{"formula": "Na3AuTe2", "sg": "R-3c", "xc": "PET-OMat-S (machine-learned potential)", "elastic stiffness c44 [GPa]": 6.07, "ν (Hill average)": 0.306, "longitudinal acoustic velocity (polycrystalline average) [km s⁻¹]": 2.577, "polycrystalline transverse sound velocity [km s⁻¹]": 1.363, "θD from the mean sound velocity [K]": 142.7}